Simulation summary

According to HSE06 hybrid DFT, a defect pair of nitrogen substituting for oxygen and lithium in an interstitial position (N_O–Li_i) in low quartz (SiO2) (charge -1, spin 1/2, about C1 symmetry, nucleus: N with 2 Si at 1.62 to 1.63 Å and 1 Li at 1.89 Å, part of the defect, 4.43 Å from the atom with the most spin) (remark: this charge is never the stable one) has an isotropic hyperfine parameter A_iso of ¹⁴N of 0.88 MHz, a ¹⁴N anisotropic hyperfine constant b (A∥ = a + 2b) of 0.09 MHz, a C_Q(¹⁴N) of 1.29 MHz, an asymmetry parameter η of 0.25, a spin-up minus spin-down electron count in the atom's Voronoi cell of 0.002 electrons and a PAW-sphere p spin population of the atom of 0.001 electrons.
According to DD-r2SCAN, a defect pair of nitrogen substituting for oxygen and silicon substituting for gallium (N_O–Si_Ga) in monoclinic ZnGaInO4 (No. 10) (cation-ordered model, O sublattice site surrounded by 2 Ga + 2 Zn at 2.03 Å on average, spin moment 0 μB at charge +2 and 1 μB at charge +1, higher-energy local minimum at charge +2) (remark: a lower electronic state was found; from an extrapolated curve; such values missed their lab check) has an E_rel (q = +1, from the q = +2 geometry) of 4.78 eV.
At the HISS + one-dimensional multiphonon theory with HSE06 coupling level, selenium substituting for oxygen (Se_O) in monoclinic Ga2O3 (at the O site with 3 Ga neighbors (average distance 1.91 Å), spin moment 1 μB in the +3 charge state and 0 μB in the +2 charge state) (remark: one charge is never the lowest (negative U); the host also self-traps holes; the repulsion is overstated; such values missed their lab check badly, and real capture can be far faster) shows a hole capture cross-section σ_p at 300 K via direct multiphonon emission, defect charge q = +2 before capture of 1.6e-23 cm².
At the DD-PBE0 on HSE06 geometries level, a defect pair of lithium substituting for aluminum and magnesium substituting for aluminum (Li_Al–Mg_Al) in AlN (charge -1, spin 1, about Cs symmetry, nucleus: Al with 4 N at 1.87 to 1.91 Å, 5.0 Å from the atom with the most spin) shows a ²⁷Al quadrupolar coupling constant of 5.61 MHz and a spin-up minus spin-down electron count in the atom's Voronoi cell of 0.000 electrons.
At the transition-state theory with Eckart tunneling on ωB97M-V//ωB97X-D3(BJ) level, the vapor-phase conversion of NbBr5 to Nb((CH3)3CNH)Br4 by protonolysis with (CH3)3CNH2 (byproduct HBr) (remark: this method missed its lab check on rates) shows a log10 of the ratio of reaction rate to collision rate at 100 °C in the high-pressure limit of -11.0, a log10 of the ratio of reaction rate to collision rate at 200 °C in the high-pressure limit of -10.0, a log10 of the ratio of reaction rate to collision rate at 300 °C in the high-pressure limit of -9.4 and a log10 of the ratio of reaction rate to collision rate at 400 °C in the high-pressure limit of -8.9.
According to HSE06 ΔSCF, an O atom (bonded to 1 H at 0.98 Å, 1 Si at 1.66 Å and 1 Hf at 2.35 Å; bonded to the added H; 0.7 Å into the amorphous SiO2 from the interface) at interstitial H (charge +1; 0.9 Å into the amorphous SiO2 from the interface) in a stack of HfO2 on SiO2 (both amorphous) (remark: atoms' shifts narrowly missed their lab check; one small model of the interface; includes this model's interface dipole) has an O 1s core-level shift with respect to the mean binding energy in the interior of a-HfO2 without the defect of 3.10 eV.
At the r2SCAN+rVV10//rev-vdW-DF2 level, CH3O(ads) on CoSi2(110), mixed Co–Si termination (1.21 nm² of surface per periodic cell) (remark: not checked against measurements) shows an adlayer energy of formation normalized per adsorbate, 0.8 adsorbates per nm², reference gases CH4, H2O and H2 of -0.16 eV, an adlayer energy of formation normalized per adsorbate, 3.3 adsorbates per nm², reference gases CH4, H2O and H2 of -0.09 eV, an adlayer energy of formation normalized per adsorbate, 4.9 adsorbates per nm², reference gases CH4, H2O and H2 of 0.04 eV, an adlayer energy of formation normalized per adsorbate, 6.6 adsorbates per nm², reference gases CH4, H2O and H2 of 0.11 eV, an adlayer energy of formation normalized per adsorbate, 8.2 adsorbates per nm², reference gases CH4, H2O and H2 of 0.25 eV and an adlayer energy of formation normalized per adsorbate, 9.9 adsorbates per nm², reference gases CH4, H2O and H2 of 0.48 eV.
According to PBE0-D3(BJ)//ωB97X-D3(BJ), the gas-phase conversion of MoBr4 to Mo(SiCl3)Br3 via silylation by Si2Cl6 with release of SiBrCl3 (remark: not checked against measurements) has an activation enthalpy at 298 K relative to the separated reactants on the triplet surface of 158.4 kJ mol⁻¹.